crystal; space group; functional; result
Al2CrS4; I-4, tetragonal; r2SCAN; "average Bader volume of Al 5.2 Å^3; average Bader volume of Cr 14.2 Å^3; average Bader volume of S 32.2 Å^3"
Ag2HgSiSeS3; Cm, monoclinic; r2SCAN; "average Bader volume of Ag 22.0 Å^3; average Bader volume of Hg 25.3 Å^3; average Bader volume of Si 6.7 Å^3; average Bader volume of Se 30.1 Å^3; average Bader volume of S 26.3 Å^3"
KPu2SnCl8; P2/m, monoclinic; r²SCAN+U; "average Bader volume of K 21.0 Å^3; average Bader volume of Pu 23.0 Å^3; average Bader volume of Sn 22.9 Å^3; average Bader volume of Cl 35.8 Å^3"
Nb4Al; Fmmm, orthorhombic; r2SCAN; "average Bader volume of Nb 18.0 Å^3; average Bader volume of Al 15.8 Å^3"